Calculated properties

formula  space group  system  method  result
tetragonal ordered Sr0.5Ca0.5ZrO3  P4/mmm, #123  -  SevenNet-0 (machine-learned potential)  E_form -3.16 eV atom⁻¹
Pb2SeTe  Pm  -1.5% biaxial strain in the (010) plane  DFT (r2SCAN)  harmonic mean of the directional hole effective masses 0.122 mₑ; avg. in-plane stress (+ = tension) -1.226 GPa